r²SCAN gives Mn₄Pd₅Ag intermetallic (Pmmm) an avg. Bader vol. (Mn) of 11.4 Å^3, an avg. Bader vol. (Pd) of 17.7 Å^3 and an avg. Bader vol. (Ag) of 15.9 Å^3.

r²SCAN gives Ra₂MnZn₂As₂O₂ (I4/mmm) a net magnetization of 0.00 μ_B/atom.

r²SCAN gives Y₆C₂TeS₃ (C2/m) a Fermi-level density of states g(EF) in the presence of SOC of 0.30 per eV per atom.

r²SCAN+rVV10 gives Ba4Pd2CuZn (P-6m2) a volume per atom of 36.4 Å^3/atom.

r²SCAN predicts that CaAu₂Si₂ (calcium gold silicide) (I4/mmm) has a Fermi-level density of states g(EF) in the presence of SOC of 0.26 per eV per atom.

r²SCAN predicts that the 121Sb Mössbauer spectrum of MgCoSb (R-3m) has an average isomer shift relative to InSb of 2.17 mm/s.

r²SCAN+rVV10 predicts that Sr₆Te₃SeS₂ (C2/m) has a Te 5s orbital occupancy per atom of 1.8, a centre of gravity of the occupied Te 5s states with respect to the top of the valence band of -9.69 eV, a Te 5p orbital occupancy per atom of 5.4, a centre of gravity of the occupied Te 5p states with respect to the top of the valence band of -1.24 eV, a Se 4p orbital occupancy per atom of 5.4 and a centre of gravity of the occupied Se 4p states with respect to the top of the valence band of -1.82 eV.

r²SCAN+rVV10 predicts that C10H12N4OS (P-1) has a bulk modulus B0 of 15 GPa.

r²SCAN predicts that Y₂Ni₅Zn₁₂ intermetallic (R3̄m) has an Y 4d projected DOS at the Fermi level (states/eV per Y atom) of 0.99, a Ni 3d projected DOS at the Fermi level (states/eV per Ni atom) of 0.75 and a Zn 3d projected DOS at the Fermi level (states/eV per Zn atom) of 0.012.

r²SCAN predicts that TiNb₂Al₂ intermetallic (P4/mbm) has a mean net atomic charge of Ti from Bader analysis of 1.09 e and a mean net atomic charge of Nb from Bader analysis of -0.04 e.

r²SCAN predicts that Mn₅PdPt₆ intermetallic (Immm) has a mean net atomic charge of Mn from Bader analysis of 0.98 e, a mean net atomic charge of Pd from Bader analysis of -0.18 e and a mean net atomic charge of Pt from Bader analysis of -0.79 e.

r²SCAN gives LaAu₈Al₄ intermetallic (I4/mmm) a CIELAB lightness of 85, a CIELAB a* (+ red, − green) of 0.00, a yellowness (b*) of 9 and a chroma C* of 9.